DFT results

F on O's site in amorphous In-Ga-Zn oxide (In:Ga:Zn = 3:1:2), charge -1, as a fluoride ion, with two electrons trapped near it, with F bonded to Zn at 2.03 Å, In at 2.21 Å, In at 2.50 Å by r2SCAN (remark: a learned potential made the glass; in a larger cell the conduction band may take its electrons) => highest harmonic wavenumber of the defect with the host atoms frozen 359 cm-1, Bader partial charge on that fluorine -0.81 e
InGaZnO4 (amorphous, quench rate = 3 K/ps), O atom (bonded to 2 Ga and 1 Zn; 3.61 Å from the defect) at interstitial H (charge +1; as a hydroxyl; nearest metals Ga at 2.3 Å, Zn at 2.4 Å, Zn at 2.5 Å, Ga at 2.6 Å and Zn at 3.2 Å) by LAK on r²SCAN geometries (remark: such values missed their lab check; a learned potential made the glass) => ¹⁷O C_Q 4.72 MHz
Si, hafnium in an interstitial position (Hf_i), charge 0, spin 1, about C3v symmetry, nucleus: Si with 4 Si at 2.33 to 2.48 Å and 1 Hf at 2.82 Å, 2.82 Å from the atom with the most spin, mean of 3 alike by DD-PBE0 on HSE06 geometries (remark: the ground state is unsure; sensitive to the k-mesh; the isotropic part lacks core polarization) => ²⁹Si isotropic hf coupling (Axx + Ayy + Azz)/3 2.17 MHz, ²⁹Si anisotropic hyperfine parameter b (with A∥ = a + 2b) -1.91 MHz
bare Au(111), ordered monolayer of the thiol C8H18S (R-SH → RS* + ½ H2, R = octyl), 3.92 molecules per nm², 2 per cell by optB88-vdW on rev-vdW-DF2 geometries (remark: not checked against measurements; without the metal adatoms that real thiolates bind; without the herringbone reconstruction) => monolayer formation energy per molecule from the uncoated substrate and the vapor (negative values favorable) -1.37 eV
4H-SiC, complex of a boron atom occupying a carbon lattice site and an oxygen atom occupying a carbon lattice site (B_C–O_C), ground-state configuration in each charge state by HSE06 (remark: not checked against measurements) => relaxation volume (charge state +1, electron reservoir at the VBM) 3.7 Å^3, relaxation volume in charge state +1 with the Fermi level at the conduction band minimum 4.1 Å^3, biaxial strain coefficient of the formation energy ((001) plane, tensile strain positive) in charge state +1, Fermi energy at the valence-band maximum -102 meV/%, strain sensitivity of the defect formation energy under [100] uniaxial tensile stress, signed minimum over orientations (q = +1, Fermi level at VBM) -44 meV/%, maximum strain derivative of the defect formation energy over orientations, uniaxial tension along [100], charge state +1, Fermi level at the VBM -33 meV/%
bare TiSi2 (001) substrate (C54 phase), surface Ti atom (bonded to 8 Si, and to Cl of the adsorbate; 0.1 Å above the adsorbate-free surface's top heavy atom; one of 2 alike) beside reacted SiH2Cl2 (split into SiH2 (on Si and Ti) and 2 × Cl (on Ti)), adsorption density 0.64 nm⁻² by r²SCAN+rVV10 (remark: the thin slab distorts; the surface is metastable, as it has a lower form; other products may be lower) => distance from Ti to its nearest bonded Si neighbour 2.66 angstrom, max. Ti-Si bond distance 2.87 angstrom, substrate–adsorbate bond distance d(Ti–Cl) 2.26 angstrom
gas-phase reaction YPh3 → YPh2 + Ph by a collision-limit estimate on PBE0-D3(BJ) (remark: not checked against measurements) => common logarithm of an upper bound on the high-pressure-limit rate constant in s⁻¹ at 200 °C -16.2, common logarithm of an upper bound on the high-pressure-limit rate constant in s⁻¹ at 300 °C -10.0, common logarithm of an upper bound on the high-pressure-limit rate constant in s⁻¹ at 400 °C -5.6
gaseous Mo(SiH3)F5⁻, doublet, anion of: pentafluoro(silyl)molybdenum by ωB97X-D3(BJ) => Hirshfeld charge of the molybdenum atom 0.74 e, net Hirshfeld charge of the SiH3 fragment -0.22 e, least positive Hirshfeld partial charge among the fluorine atoms -0.33 e, most positive Hirshfeld charge on a single F atom -0.26 e, Hirshfeld ρs(Mo) 0.83, silyl Hirshfeld spin population 0.00
Ga dangling bond with two Sb and one O back-bond near the Al2O3/Ga-terminated GaSb(001) interface, 0.0 Å deep in GaSb, from interface 1 at its cation-terminated top (001) face bordering Al2O3 by TASK (remark: one site in one model; the same calculation in HSE06 failed its lab check on Si and SiC) => Et − Ev (+1/-1), GaSb 0.35 eV
orthorhombic antipolar Hf0.5Zr0.5O2 (space group No. 61, Pbca) containing calcium on 3.12% of its cation sites and charge-balancing oxygen vacancies on 1.56% of its O sites, on a (001) polar-phase template at -3% epitaxial strain, in its own energetically favored orientation, one Zr16Hf15CaO63 quasirandom configuration by LDA (remark: not checked against measurements) => ΔE relative to the polar Pca2_1 film -87.3 meV per formula unit
alpha-Al2O3 (R-3c), In on Al's site, charge +1, spin 1/2, about C1 symmetry, nucleus: Al with 6 O at 1.82 to 1.96 Å, 1.95 Å from the atom with the most spin by r²SCAN on HSE06 geometries (remark: the isotropic part lacks core polarization) => isotropic hyperfine parameter a for ²⁷Al -9.95 MHz, axial hyperfine coupling constant b of ²⁷Al with A∥ = a + 2b 0.52 MHz
H atom loss from gaseous HfH2Cl to form HfHCl by PBE0-D3(BJ)//ωB97X-D3(BJ) (remark: not checked against measurements) => BDE at 0 K 3.10 eV
non-crystalline In-Zn oxide of metal composition In:Zn = 5:1, In atom (bonded to 5 O at 2.06 to 2.34 Å), quenched, defect-free, sample ID 2 by r²SCAN with semicore states (remark: such values missed their lab check, which had only other elements; a learned potential made the glass; the sign means little, as η is near 1) => quadrupole coupling constant C_Q of ¹¹⁵In -236 MHz
aqueous cleavage of the Si-O bond of Si(OH)3-OH by HO2⁻ (keeping its O-O bond), associative pathway, 3 additional explicit waters, etchant concentration 1 mol/L by ωB97M-V/C-PCM//B3LYP-D4 (remark: this method missed its lab check) => ΔGRC relative to isolated reactants (T = 25 °C) -15.6 kJ/mol, first transition-state free energy referenced to the reactants at infinite separation (silicon–oxygen bond formation, 25 °C) 21.0 kJ/mol, ΔG(INT) vs. separated reactants (adduct, 25 °C) 3.2 kJ/mol, G_rel of transition state 2 (H transfer and Si–O bond rupture, 25 °C, zero at the isolated reactants) 45.5 kJ/mol, Gibbs free energy of the product complex relative to the separated reactants at 25 °C -3.9 kJ/mol
neutral O atom interacting with a neutral Mn atom in vacuum, lowest-energy state found, separate α and β spatial orbitals by scalar-relativistic r²SCAN => expectation value of the S² operator with the atoms 0.125 Å apart 3.75, expectation value of the S² operator with the atoms 0.15 Å apart 3.75, expectation value of the S² operator with the atoms 0.2 Å apart 0.81, expectation value of the S² operator with the atoms 0.25 Å apart 0.78, expectation value of the S² operator with the atoms 0.3 Å apart 0.78, expectation value of the S² operator with the atoms 0.35 Å apart 0.79
monoclinic HfO2 (P21/c), interstitial Ta, net spin 1 μB at charge +4 and 0 μB at charge +3 by DD-r²SCAN (remark: the spin is unsure; an unsure charge correction; the host also self-traps holes; such values missed their lab check) => spectral width of the emission at T = 0 K (h⁺ capture, initial q = +3) 0.49 eV
fluorinated (111) facet of bixbyite Y2O3 carrying 3.1 F per square nanometre, reaction Y(acac)2* + F* + Hacac(g) → Y(acac)3* + HF(g) at a top Y atom (originally bonded to 3 O and 3 F), A = 1.94 nm² per surface cell by RPBE//r²SCAN+rVV10 (remark: not checked against measurements; a state may be metastable) => ΔE of ligand uptake 1.49 eV
gaseous In(hfac)3, hfac: hexafluoroacetylacetonato by PBE0-D3(BJ) => d_min(In-O), central atom to ligand 2.135 angstrom, upper end of the range of central In to ligand O distances 2.138 angstrom, IAO charge on the central In 1.39 e, QTAIM charge on the central In 2.11 e
CrB-type NbB by PBEsol (remark: not checked against measurements) => ballistic-limit conductance per cross-sectional area, current crossing the (111) plane 0.519 ×10¹⁵ S/m², ⟨G/A⟩ in the ballistic limit, averaged over all plane normals 0.537 ×10¹⁵ S/m²
wurtzite GaN (P63mc), P on N's site next to interstitial H, charge +1, Cs symmetry, local vibrational mode: the 5th highest of 6 found about its light atoms, mostly of atoms other than the defect's H, in a phonon gap by r2SCAN (remark: its lab check passed, but had no case like this; the structure may be metastable in r2SCAN) => harmonic vibrational frequency 443 cm-1, harmonic vibrational frequency of the deuterated defect (H → D) 436 cm-1
H interstitial in amorphous In-Ga-Zn-O (In:Ga:Zn = 1:1:4), realization no. 1 of the 156-atom cell by DD-PBE0 + transition-state theory with r²SCAN prefactors (remark: a learned potential made the glass; the activation energy is too high, to judge by measurements) => diffusion activation energy of the defect (charge state +1, 100–400 °C) 1.11 eV, log10 of the diffusion pre-exponential factor D0 in cm²/s, charge state +1, 100 to 400 °C -1.2
hydroxylated monoclinic ZrO2(-111) facet bearing 4.5 bridging OH groups per square nanometer, MoO2Cl2 adsorbed on a full inhibitor layer of acetylacetone (enol) (bound by Hacac + OH* → C5H7O2* + H2O; 3.0 per nm²), less one molecule per cell,, cell footprint 1.33 nm², gas pressure set to 10 Pa by transition-state theory on rev-vdW-DF2//r²SCAN+rVV10 (remark: not checked against measurements; the reference layer relaxed to a lower form; with estimated vibrations) => log10 of the equilibrium fractional coverage of the molecular (non-dissociated) precursor state at 400 °C, ignoring its reactions -7.0
non-crystalline Ga-Zn oxide of metal composition Ga:Zn = 1:5, O atom (bonded to 1 Ga and 2 Zn at 1.83 to 1.94 Å), quenched, defect-free, sample ID 1 by LAK on r²SCAN geometries (remark: such values missed their lab check; a learned potential made the glass) => ¹⁷O C_Q 4.88 MHz
the gas-phase oxidative addition Rh(CH2CHCH2)(CO)2 + HI → RhH(CH2CHCH2)I(CO)2 by PW6B95-D3(BJ)//ωB97X-D3(BJ) (remark: the same calculation in ωB97M-V missed its lab check on activation energies; part of the path wasn't followed, so the barrier may be higher) => enthalpic barrier at 298 K from infinitely separated reactants along the singlet reaction path -1.4 kJ/mol
HF attack on cluster-modeled low-k organosilicate (Si(CH3)3-OH) in water with Si-O bond rupture, direct mechanism with no adduct intermediate, 3 additional explicit waters, etchant concentration 1 mol/L by DLPNO-CCSD(T)/CBS//B3LYP-D4 plus ωB97M-V/SMD solvation (remark: this method missed its lab check; the change with temperature is unreliable) => log₁₀(k_TST/s⁻¹) per bond (80 °C, [etchant] = 1 M) -4.2
gas-phase reaction Sc(MeCp)3 → Sc(cyclo[C(CH2)CHCHCHCH])(MeCp) + MeCpH, MeCpH: 1-methylcyclopentadiene by RPBE//PBE0-D3(BJ) (remark: not checked against measurements) => reaction enthalpy ΔrH at T = 298 K 112.1 kJ/mol
amorphous In-Ga-Zn oxide (In:Ga:Zn = 1:1:2), Ga atom (bonded to 4 O at 1.84 to 1.88 Å), defect-free, quenched sample 6 by LAK on r²SCAN geometries (remark: such values missed their lab check; a learned potential made the glass; the sign means little, as η is near 1) => C_Q(⁷¹Ga) 10.7 MHz
In-Ga-Zn oxide (amorphous, 2:1:2 metal atomic ratio), Ga atom (with a share of the trapped electrons; neighbours O at 1.88, 1.97, 2.16 and 2.35 Å; nearest metal Zn at 2.65 Å; 1.62 Å from the defect) at an O vacancy (charge 0; the missing O was bonded to 1 In, 1 Ga and 1 Zn; nearest metals Ga at 1.6 Å, Zn at 1.6 Å, In at 2.0 Å, In at 3.5 Å and Ga at 3.6 Å) by r2SCAN (remark: such values missed their lab check; a learned potential made the glass; the sign means little, as η is near 1) => C_Q(⁷¹Ga) 22.1 MHz, electric field gradient asymmetry parameter 0.96
reactant complex of the gas-phase protolysis Ni(tmeda)Cl2 + N2H4 → Ni(NH2NH)(tmeda)Cl + HCl, triplet; tmeda: tetramethylethylenediamine by ωB97X-D3(BJ) (ωB97X-V for some structures) => S_rel (298 K, 1 bar, separated reactants as zero) -173.1 J/(mol K)
PtHg4 (#229), r2SCAN-relaxed structure by HSE06 + Boltzmann transport with a constant relaxation time (remark: the same calculation in r2SCAN missed its lab check on Hall coefficients for a constant mean free path) => ordinary low-field Hall coefficient RH at 295 K (negative for electrons) 25.1 ×10⁻¹⁰ m³/C
decomposition of surface-bound CH3CHCH to surface-bound CH3CCH and hydrogen adatom on Ru(0001) by r²SCAN+rVV10//rev-vdW-DF2 (remark: the same calculation in rev-vdW-DF2 missed its lab check) => barrier height from the adsorbed reactant to the transition state 0.41 eV
ionization of aqueous C3H4N2 to C3H3N2⁻ and H⁺, ligand, in any protonation state: pyrazole by ωB97M-V/SMD//B3LYP-D4 with no outer waters and a literature proton hydration energy (remark: this method missed its lab check; the method's mean absolute error on like measurements is 3.0 log units) => −log₁₀ Ka (T = 25 °C) 18.4, standard-state reaction Gibbs free energy (25 °C) 104.8 kJ/mol